Simulation summary

Al at the Σ13 (510) symmetric tilt grain boundary about [001] in fcc Cu (solute coverage of one atom per 0.98 nm²) was studied in DFT-r2SCAN (remark: this method missed its lab check), where its segregation energy from a substitutional site in bulk Cu (negative if bound) (most stable site) equals -0.18 eV.